Calculations on HgZnSSe (P3m1) (+0.8% biaxial strain in the (0001) plane) with HSE06 hybrid DFT yield a calculated band gap of 0.84 eV.
With HSE06@PBE, we obtain for rhombohedral LiNO₃ (R3m) a calculated band gap of 4.61 eV.
With HSE06@PBE, we obtain for cubic Al₄YLa₃O₁₂ (Im-3m) (at 12 GPa) a calculated band gap of 5.15 eV.
Calculations on rhombohedral GeSi₃ (R3m) (+3% biaxial strain in the (0001) plane) with revPBE yield a calculated band gap of 0.44 eV.
With WC, we obtain for tetragonal Ga₅Mo₂ (P4/mbm) (+5.4% shear strain between [100] and [001]) a calculated band gap of 0.00 eV.
Calculations on trigonal Ga₃InS₄ (P3m1) with r2SCAN meta-GGA yield a calculated band gap of 1.68 eV.
With DFT (PBEsol), we obtain for B20 NiSi (P2₁3) (+2% biaxial strain in the (001) plane, other dimensions held) a calculated band gap of 0.00 eV. In the lab, unstrained NiSi (Pnma) shows a band gap of 0 eV (metallic, no gap).
With DFT (PBE), we obtain for rhombohedral GaBiO₃ (R3c) a calculated band gap of 3.08 eV.
Calculations on cubic PbCuCoFe (F-43m) with DFT (PBEsol) yield a calculated band gap of 0.00 eV.
Calculations on zinc-blende InN with PBE0 yield a calculated band gap of 1.01 eV. As measured, it has a band gap of 0.61 eV (zincblende, direct).
Calculations on Cu2AgF3 (P-3m1) with DFT (PBE) yield a calculated band gap of 0.00 eV.
Calculations on trigonal Hf₃LaPbLiO₉ (P3m1) with DFT (PBE) yield a calculated band gap of 3.55 eV.
With DFT-LDA, we obtain for Li2TaPO6 (R-3) a calculated band gap of 3.29 eV.
Calculations on orthorhombic BaF₂ (Pnma) with HSE06@PBE yield a calculated band gap of 9.01 eV. Measurements on BaF2 (phase not stated) find a band gap of 10.75 eV (4.2 K, direct, from n = 1, 2 exciton series extrapolation, exciton series in ε2).
With HSE06@PBE, we obtain for trigonal Mg₃SSe₂ (P3m1) a calculated band gap of 3.49 eV.
With DFT (PBEsol), we obtain for rhombohedral NbBiLi₂S₆ (R3) a calculated band gap of 0.00 eV.